Within r²SCAN, Nb2Mo3Ni7P11S2 in P3m1 is found to have an energy relative to the most stable decomposition products of 28 meV/atom, an E_coh per atom of 4.89 eV atom⁻¹ and an electronic density of states at the Fermi level N(EF) of 0.36 per eV per atom.
Within r2SCAN+rVV10, Ba2Bi3SbO12 in P-31m is found to have a crystal density of 6.65 g/cc, an energy relative to the most stable decomposition products of 8 meV/atom and an E_coh per atom of 4.38 eV atom⁻¹.